{"compound": "LaRhGe3", "space_group": "I4mm", "system": "-2.4% biaxial strain in the (110) plane", "method": "MACE-MPA-0 (machine-learned potential)", "energy relative to the unstrained cell [meV/atom]": 11.89, "mean in-plane stress, positive in tension [GPa]": -3.979}